DFT results

amorphous InGaZnO4 of low density (5.24 g/cm³), O atom (neighbours Ga at 1.84 Å (which has 4 O), Ga at 1.89 Å (4 O), Zn at 2.01 Å (5 O); 2.53 Å from the defect) at an O vacancy holding one H (charge -1; as H on metal; the missing O was bonded to 2 In and 1 Ga; nearest metals In at 1.6 Å, In at 2.0 Å, In at 2.9 Å, In at 3.5 Å and Ga at 3.5 Å); HSE06 on r2SCAN geometries (remark: such values missed their lab check; a learned potential made the glass; metals trap two of the electrons, and in HSE06 such forms are almost never as stable as charge +1); quadrupole coupling C_Q of ¹⁷O: 4.83 MHz; field-gradient asymmetry η: 0.43